Simulation summary

With r2SCAN+rVV10, we obtain for one Ta atom on free-standing monolayer 1T-HfS2 with one S vacancy in the upper face (where it lands from below) a Bader partial charge of tantalum of 0.80 e, a closest Ta–S distance of 2.34 Å and a closest Ta–Hf distance of 2.92 Å.
Calculations on V_O defect in amorphous InGaZnO₄ with a low density of 5.24 g/cm³ (number of atoms: 168, sample index: 5, Fermi level: CBM, reference: ½O₂) with DFT-r2SCAN (remark: a learned potential made the glass; not checked against measurements) yield a formation energy at the most stable site in charge state 0 of 2.78 eV.
With r2SCAN on r2SCAN+rVV10 geometries, we obtain for a C atom (bonded to 2 H, N and C; one of 3 alike) of gaseous triethylamine (NEt3) (isolated molecule) a ground-state q_Bader(C) of 0.38 e and a C Bader charge (core-hole state, incl. hole charge) of -0.75 e.
With DFT-r2SCAN, we obtain for an Oᵢ center in alpha-aluminum oxide (space group R-3c, no. 167) (charge state 0) (remark: such values missed their lab check, which had only other elements) an Al 2p binding energy shift relative to defect-free bulk in the initial-state approximation (single atom 1.8 Å from the defect centre) of 0.21 eV, an Al 2p binding energy shift relative to defect-free bulk in the initial-state approximation (single atom 1.9 Å from the defect centre) of 0.18 eV, an Al 2p binding energy shift relative to defect-free bulk in the initial-state approximation (single atom 2.3 Å from the defect centre) of 0.21 eV, an Al 2p binding energy shift relative to defect-free bulk in the initial-state approximation (single atom 2.5 Å from the defect centre) of 0.18 eV, an Al 2p binding energy shift relative to defect-free bulk in the initial-state approximation (single atom 2.7 Å from the defect centre) of 0.14 eV and an Al 2p binding energy shift relative to defect-free bulk in the initial-state approximation (single atom 2.8 Å from the defect centre) of 0.10 eV.
With DLPNO-CCSD(T)/CBS//B3LYP-D4 plus ωB97M-V/SMD solvation, we obtain for the aqueous cleavage of the Si-Si bond of Si(SiH3)3-SiH3 (a cluster model of silicon) by F⁻ (3 further explicit waters, etchant at 1 mol/L, direct path with no adduct) (remark: this method missed its lab check) a ΔG‡ at 25 °C (maximum rise in G from the reactants or any prior minimum) of 143.3 kJ/mol and a log10 k (Eyring, per bond, k in s⁻¹, 25 °C, 1 M etchant) of -12.3.
Calculations on a single Cu adatom at a triangular-microfacet step edge (B step) on the (111) face of Rh with RPBE (remark: the same calculation in r2SCAN+rVV10 missed its lab check on metal adatoms) yield an adsorption energy at the step foot, relative to the free atom (negative = bound) of -3.099 eV.
Calculations on a Si atom (bonded to N and 3 C; one of 2 alike) of intact adsorbed SiMe3(NHSiMe3) on bare C54-TiSi2(001) (coverage 0.64 per nm²) with r2SCAN+rVV10 (remark: the thin slab distorts; the surface is metastable, as it has a lower form; a bond of the surface opens) yield a d(Si–N) of 1.73 Å, a minimum Si–C bond length of 1.86 Å, a longest Si–C bond length of 1.89 Å and a height above the topmost non-hydrogen atom of the adsorbate-free surface of 4.3 Å.
With r2SCAN+rVV10//rev-vdW-DF2, we obtain for the reaction CN* → C* + N* on Ru(0001) precovered with 3.9 CN per nm² (1.02 nm² cell) (remark: not checked against measurements) a reaction energy with each species adsorbed separately of -0.65 eV.
With DFT-PBEsol, we obtain for the band of the bend of GeH bonded to Ge and two Si (2 modes per cell) at the reacting site after the step GeH4(g) → GeH3* + H* (at the two atoms of one dimer (bare Ge and bare Ge)) on otherwise H-covered Si(001)-2×1 (2.4 nm² cell) (remark: not checked against measurements; the product may have lower forms; rough, from few k-points) a total in-plane IR intensity per cell (both components added) of 640 km/mol.
Calculations on an O atom (bonded to 3 Zn; 3.12 Å from the defect) at an O vacancy (charge 0; the missing O was bonded to 2 Ga and 2 Zn; nearest metals Ga at 1.4 Å, Ga at 1.6 Å, Zn at 2.1 Å, Zn at 2.6 Å and Ga at 3.4 Å) in Ga-Zn-O in the amorphous phase (Ga:Zn at. ratio 2:1) with LAK on r2SCAN geometries (remark: such values missed their lab check; a learned potential made the glass) yield a ¹⁷O C_Q of 4.73 MHz.
Calculations on atomic Cl adsorbed on α-quartz SiO2(0001) with 9.7 F per nm² (areal density of adsorbates: 0.70 nm⁻²) with r2SCAN+rVV10 yield a surface preparation energy (distortion to the adsorption geometry) of 0.01 eV, an interaction term of the adsorption energy, with adsorbate and surface in their deformed geometries of -0.20 eV, an E_c^nl contribution to E_ads of -0.09 eV and a ΔZPE_ads of 0.01 eV.
With transition-state theory on HSE06-D3(BJ)//r2SCAN+rVV10, we obtain for the reaction O-H* + AlCl3 → O-AlCl2* + HCl (first ligand exchange) on hydroxylated hexagonal-phase La₂O₃ (0001) (OH coverage = 10.0 nm⁻²) (surface supercell of 1.20 nm²) (remark: r2SCAN+rVV10 missed its lab check on barriers; the products lie above the transition state; the saddle may be that of another motion) a log₁₀ of the first-order rate constant for crossing the barrier from an intermediate, in s⁻¹, at 100 °C of -4.4, a log₁₀ of the first-order rate constant for crossing the barrier from an intermediate, in s⁻¹, at 200 °C of -0.6, a log₁₀ of the first-order rate constant for crossing the barrier from an intermediate, in s⁻¹, at 300 °C of 1.9 and a log₁₀ of the first-order rate constant for crossing the barrier from an intermediate, in s⁻¹, at 400 °C of 3.7.
Calculations on Hf(NO3)4 adsorbed on a full inhibitor layer of acetylacetone (enol) (bound by Hacac + NH2* → C5H7O2* + NH3; 3.4 per nm²), less one molecule per cell, on amorphous Si₃N₄ with surface densities of 4.3 NH₂ and 4.3 NH per nm² (supercell area of 1.16 nm²) with transition-state theory on rev-vdW-DF2//r2SCAN+rVV10 (remark: not checked against measurements; one patch of a glass that a learned potential made; the slab has a lower form; with estimated vibrations) yield an Arrhenius activation energy for molecular desorption (250 °C) of 1.43 eV, a base-10 logarithm of the rate constant for desorption of the intact molecule in s⁻¹ at 150 °C of 3.5, a base-10 logarithm of the rate constant for desorption of the intact molecule in s⁻¹ at 250 °C of 6.8 and a base-10 logarithm of the rate constant for desorption of the intact molecule in s⁻¹ at 350 °C of 9.0.
With rev-vdW-DF2, we obtain for SiHSiH/Mo(321) (remark: this method missed its lab check) a formation energy (reference species: SiH₄(g), H₂(g)) of -3.52 eV.
With DFT-HSE06, we obtain for tetragonal (P42/nmc) HfO2 with Zr on 25% of the cation sites, with the dopants filling adjacent cation planes in turn, normal to the polar phase's b axis (stress-free, Hf24Zr8O64 cell) a minimum pseudocubic lattice parameter of 5.062 Å, an intermediate edge length of the pseudocubic cell of 5.062 Å and a longest edge of the pseudocubic cell of 5.190 Å.
With a collision-limit estimate on r2SCAN-D4//PBE0-D3(BJ), we obtain for the gas-phase reaction PtMe2(cod) → PtMe(cod) + Me (cod: 1,5-cyclooctadiene) (remark: not checked against measurements) a log10(k∞,max/s⁻¹) at 200 °C of -11.6, a log10(k∞,max/s⁻¹) at 300 °C of -6.3 and a log10(k∞,max/s⁻¹) at 400 °C of -2.5.